Q: What does DFT-r2SCAN give for CaSnSr in Pnma, orthorhombic (temperature: 600, doping: 18)?
A: The N$_{v}$*K* (n-type, n = 10¹⁸ cm⁻³, T = 600 K) is 1.8, the thermoelectric power factor (PF) anisotropy ratio, best/worst axis, with electron doping optimized for the best axis (T = 600 K) is 1.7, the N$_{v}$*K* at 600 K and a hole density of 10¹⁸/cm³ is 1.2, the peak σS² along the most favourable axis relative to σS² along the least favourable axis at equal p-type doping (600 K) is 9.2 and the two-signed thermopower at 600 K is 0 μV/K.